DFT results

Ga₅AlPSb₅ (P1), Sn dopant on a Sb site (Sn_Sb) (site 5 of 5), 1/10 substitution
functional: HSE06
remark: doubtful: it includes the strain energy of another functional's geometry
ΔE_sub: 1.27 eV

Nb₄VRu (P4/mmm), Pd dopant on a Ru site (Pd_Ru), 1/4 substitution
functional: SOGGA
ΔE_sub: 0.58 eV

TiPtSe₄, Nb dopant on a Ti site (Nb_Ti) in a sheet, 1/6 substitution
functional: PET-OMAD-S (machine-learned potential)
ΔE_sub: 0.92 eV

MgAl2O4 spinel (Fd-3m), Ge substituting for Al, 1 in 16
functional: r2SCAN
ΔE_sub: 6.59 eV

RhPt5 (P4/mmm), Pd substituting for Pt (site 3 of 3), 1 in 45
functional: rev-vdW-DF2
remark: doubtful: it includes the strain energy of another functional's geometry
ΔE_sub: 0.07 eV

Ta2W2S7Te (P3m1), P substituting for S (site 5 of 7), 1 in 21
functional: BEEF-vdW
remark: doubtful: it includes the strain energy of another functional's geometry
ΔE_sub: 2.02 eV

CaGeO₃ wollastonite (P1̄), Au dopant on a Ge site (Au_Ge) (site 2 of 3), 1/6 substitution
functional: vdW-DF-C09
remark: doubtful: it includes the strain energy of another functional's geometry
ΔE_sub: 6.50 eV

LaCuS₂ (P2₁/c), Sb dopant on a S site (Sb_S) (3-fold site), 1/16 substitution
functional: PBEsol
ΔE_sub: 2.61 eV